DFT (PBEsol) predicts that SrMnTeO6 in P312, No. 149 has a minimum optical phonon frequency ω_min at the Γ point (imaginary modes negative) of 124.4 1/cm.

MACE-MPA-0 (machine-learned potential) gives Sr substituting for La (SrLa) (site 2 of 2) in La5GaTe8 in I-4, No. 82 (1 out of 10) a substitution energy of 0.44 eV.

DFT-LDA predicts that the (110) surface of AuInSb in F-43m (7.1 Å film) (remark: doubtful) has a DOS near E_F (about ±0.2 eV) of 0.465 states/eV per atom.

r2SCAN meta-GGA predicts that the (010) facet of KTlCdSnTe4 in I222, No. 23 (16.8 Å thick) has an ionization potential (IP) of 5.76 eV.

mBEEF predicts that Pb2CdSe3 in P-3m1, No. 164 has a direction-averaged hole mass m_h (harmonic mean) of 0.380 m_e.

DFT (PBEsol) predicts that the (110) surface of Rb2ReBr6 in Fm-3m (11.1 Å film) (remark: not the ground state) has a largest atomic spin magnetic moment of 2.034 Bohr magnetons.

r2SCAN meta-GGA predicts that WNbCr2C3 in Cm (remark: doubtful) has an atomic volume of 10.6 A^3/atom.

LDA+U gives the (11-20) surface of SrPuO4 in R-3m (3.9 Å film) a net spin moment of 0.33 μB/atom.

HSE06 hybrid DFT predicts that Ta2Rh5Ni in Pbam, No. 55 has a DOS near E_F (about ±0.4 eV) of 0.472 states/eV per atom.

WC predicts that the (10-11) facet of Mg6PtAg2 in P-3m1, No. 164 (14.7 Å thick) (remark: doubtful: it includes the strain energy of another functional's geometry) has a surface energy σ of 1.05 J m⁻².

r2SCAN meta-GGA gives RuRh2Ga3 in P-3m1, No. 164 a DOS near E_F (about ±0.4 eV) of 0.236 states/eV per atom.

HISS gives the (100) facet of Sc2Zn in I4/mmm, No. 139 (8.1 Å thick) a vacuum work function of 3.34 eV.